amorphous indium-zinc oxide (1:1 In:Zn), Zn atom (bonded to 5 O; 2.77 Å from the defect) at interstitial H (charge -1; as a hydroxyl; nearest metals In at 2.3 Å, In at 2.7 Å, Zn at 2.8 Å, In at 2.8 Å and Zn at 3.0 Å) | r²SCAN (remark: such values missed their lab check; a learned potential made the glass; it may ionize in a larger cell; metals trap two of the electrons, and in HSE06 such forms are almost never as stable as charge +1; includes a lasting rearrangement of the glass) | electric quadrupole interaction constant C_Q(⁶⁷Zn): -10.7 MHz | quadrupolar asymmetry parameter ηQ: 0.67
Mo(NtBu)2(NMe2)2 adsorbed on amorphous HfO2 with 6.7 OH per nm², adsorbed as the whole molecule, 0.42 per square nanometre | r2SCAN+rVV10 (remark: one small patch, and a learned potential made the glass; at best metastable, as a reacted form is lower in r2SCAN+rVV10) | adsorbate net charge from Bader analysis: 0.07 e | VL shift upon adsorption: -0.49 eV
Al_Ru at the asymmetric Σ75 (3 -4 0)/(2 -11 10) GB (θ = 52.2°) in CsCl-structured RuAl, antisite coverage 1.5 atoms/nm², most stable arrangement identified | GGA-PBEsol (remark: not checked against measurements) | mean energy of segregation per antisite defect from a substitutional lattice site in bulk RuAl (negative if exothermic): -1.24 eV
an isolated pair of neutral Ga and Ir atoms, lowest electronic state found | scalar-relativistic r2SCAN | energy of the second-lowest electron configuration found relative to the lowest at r = 0.35 Å: 0.14 eV | energy of the second-lowest electron configuration found relative to the lowest at r = 0.4 Å: 0.07 eV | energy of the second-lowest electron configuration found relative to the lowest at r = 0.45 Å: 0.36 eV | energy of the second-lowest electron configuration found relative to the lowest at r = 1.2 Å: 0.90 eV | energy of the second-lowest electron configuration found relative to the lowest at r = 1.3 Å: 0.45 eV | energy of the second-lowest electron configuration found relative to the lowest at r = 1.4 Å: 0.37 eV